Calculated properties

PET-MAD-S 1.6 (machine-learned potential) run on ordered Hf₀.₅Zr₀.₅O₂ (Pc), -1% (001) biaxial strain finished: strain energy Es = 3.332 meV/atom, direction-averaged in-plane stress σip (positive for tension) = -4.821 GPa